Crystal & System & Method & Remark & Result \\
\hline
amorphous SiO$_{2}$ with 4.1×10¹⁴ OH/cm² & tricarbonyl(trimethylenemethane)ruthenium adsorbed on a full inhibitor layer of methanesulfonic acid (bound by MeSO3H + OH* → CH3SO3* + H2O; 3.4 per nm²), less one molecule per cell,, 1.45 nm² cell & transition-state theory on ωB97M-V//r2SCAN+rVV10 & not checked against measurements; one patch of a glass that a learned potential made; the slab has a lower form; with estimated vibrations & molecular desorption activation energy from the local Arrhenius slope at 250 °C 0.75 eV; log10(k$_{des}$/s⁻¹) for molecular desorption at 150 °C 8.6; log10(k$_{des}$/s⁻¹) for molecular desorption at 250 °C 10.3; log10(k$_{des}$/s⁻¹) for molecular desorption at 350 °C 11.5 \\
amorphous Si$_{3}$N$_{4}$ surface with 4.3 NH$_{2}$ nm⁻² and 4.3 NH nm⁻² & tetrakis(dimethylamido)titanium adsorbed on a full inhibitor layer of acetylacetone (enol) (bound by Hacac + NH2* → C5H7O2* + NH3; 3.4 per nm²), 1.16 nm² cell & transition-state theory on optB88-vdW//r2SCAN+rVV10 & not checked against measurements; one patch of a glass that a learned potential made; the slab has a lower form; with estimated vibrations & molecular desorption activation energy from the local Arrhenius slope at 250 °C 0.86 eV; log10(k$_{des}$/s⁻¹) for molecular desorption at 150 °C 8.5; log10(k$_{des}$/s⁻¹) for molecular desorption at 250 °C 10.5; log10(k$_{des}$/s⁻¹) for molecular desorption at 350 °C 11.8 \\
clean (110) facet of W & tris(dimethylamino)silane adsorbed on a full inhibitor layer of (dimethylamino)trimethylsilane (bound by SiMe3(NMe2) → SiC5H14N* + ½ H2; 2.0 per nm²), less one molecule per cell,, 1.48 nm² cell & transition-state theory on r2SCAN+rVV10 & not checked against measurements; with estimated vibrations & molecular desorption activation energy from the local Arrhenius slope at 250 °C 1.35 eV; log10(A$_{des}$ / s⁻¹) for molecular desorption at 250 °C 21.1; log10(k$_{des}$/s⁻¹) for molecular desorption at 150 °C 5.0; log10(k$_{des}$/s⁻¹) for molecular desorption at 250 °C 8.1; log10(k$_{des}$/s⁻¹) for molecular desorption at 350 °C 10.2 \\
clean (0001) facet of Ru & RuO4 adsorbed on a full inhibitor layer of benzotriazole (bound by benzotriazole → C6H5N3*; 1.9 per nm²), 1.57 nm² cell & transition-state theory on optB88-vdW//r2SCAN+rVV10 & not checked against measurements; with estimated vibrations & molecular desorption activation energy from the local Arrhenius slope at 250 °C 3.65 eV; log10(k$_{des}$/s⁻¹) for molecular desorption at 150 °C -25.8; log10(k$_{des}$/s⁻¹) for molecular desorption at 250 °C -17.5; log10(k$_{des}$/s⁻¹) for molecular desorption at 350 °C -11.8 \\
adsorbate-free amorphous HfO$_{2}$ & MoOCl4 adsorbed, 1.19 nm² cell & transition-state theory on r2SCAN+rVV10 & one patch of a glass that a learned potential made; the adsorbed molecule has a nearly broken bond & molecular desorption activation energy from the local Arrhenius slope at 250 °C 2.82 eV; log10(A$_{des}$ / s⁻¹) for molecular desorption at 250 °C 17.7; log10(k$_{des}$/s⁻¹) for molecular desorption at 150 °C -16.0; log10(k$_{des}$/s⁻¹) for molecular desorption at 250 °C -9.5; log10(k$_{des}$/s⁻¹) for molecular desorption at 350 °C -5.2; log10(k$_{des}$/s⁻¹) for molecular desorption at 450 °C -2.1 \\
amorphous Al$_{2}$O$_{3}$ with 7.2×10¹⁴ OH/cm² & MoO2Cl2 adsorbed on a full inhibitor layer of butyltrihydroxysilane (bound by Si(nBu)(OH)3 + OH* → SiC4H11O3* + H2O; 3.6 per nm²), 1.11 nm² cell & transition-state theory on ωB97M-V//r2SCAN+rVV10 & not checked against measurements; one patch of a glass that a learned potential made; the slab has a lower form; with estimated vibrations & molecular desorption activation energy from the local Arrhenius slope at 400 °C 0.93 eV; log10(k$_{des}$/s⁻¹) for molecular desorption at 250 °C 8.3; log10(k$_{des}$/s⁻¹) for molecular desorption at 400 °C 10.3; log10(k$_{des}$/s⁻¹) for molecular desorption at 550 °C 11.6 \\